Simulation summary

RPBE//rev-vdW-DF2 gives the reaction Ir(EtCp)(cod)* + O* → Ir(EtCp)* + cyclo[CH(O)CH2CH2CHCHCH2CH2CH]* on Ir(211) (cod: 1,5-cyclooctadiene) (remark: an adsorbate's ring lies on the surface, and has nearly left its metal; the barrier may be far too high, as the path may not begin at the reactant's lowest pose; only an estimate, as no saddle converged) a reaction barrier referenced to the separately adsorbed reactants of 2.61 eV.